{"formula": "C14 W2Co3Si", "xc": "r²SCAN", "modulus of rigidity (G) [GPa]": 174, "tensile modulus [GPa]": 441}
{"formula": "Ba2EuReO6", "sg": "Fm-3m", "xc": "r²SCAN", "heat of formation [eV atom⁻¹]": -2.76}
{"formula": "CdSnTe2", "sg": "R3m", "case": "hydrogen in an interstitial position", "xc": "the study of a defect (r2SCAN+rVV10, against HSE06's band edges)", "defect formation enthalpy at mid-gap EF under the growth conditions most favourable to the defect [eV]": 1.56}
{"formula": "TiMo6S14Cl12", "sg": "R-3m", "xc": "HSE", "calculated energy gap [eV]": 2.73}
{"formula": "Ta3Re4Al", "sg": "I4/mmm", "case": "(211) surface", "xc": "r²SCAN", "surface energy γ [J/m²]": 3.51}
{"formula": "WSi2N4", "sg": "P63/mmc", "xc": "r2SCAN+rVV10", "modulus of rigidity (G) [GPa]": 102, "tensile modulus [GPa]": 247}
{"formula": "VFe3B4", "sg": "P21/m", "xc": "r²SCAN", "max. atomic moment [Bohr magnetons]": 2.21, "magnetisation μ0M [T]": 0.00, "abs(P(EF)) [%]": 0.00, "energy gain of the FM state over the most stable alternative spin configuration [meV per magnetic atom]": -8}
{"formula": "BeGeN2", "sg": "I-42d", "xc": "HSE", "net spin moment [μB/atom]": 0.00}
{"formula": "UZr2C3", "sg": "Fddd", "xc": "r²SCAN", "incompressibility [GPa]": 225}
{"formula": "Mg15AlTe8Se8", "sg": "R3m", "xc": "HSEsol", "average volume per atom [Å³/atom]": 29.2}
{"formula": "ordered Sc0.25Al0.75N", "sg": "I-42m", "xc": "r²SCAN", "crystal density [g/cc]": 3.32, "formation energy ΔEcp relative to the most competing phases [meV atom⁻¹]": 173, "cohesion energy [eV atom⁻¹]": 5.84}
{"formula": "ordered Sn0.5Ge0.5F4", "sg": "C2/m", "xc": "HSE", "calculated minimum direct band gap [eV]": 6.41, "calculated SOC-corrected band gap [eV]": 6.41}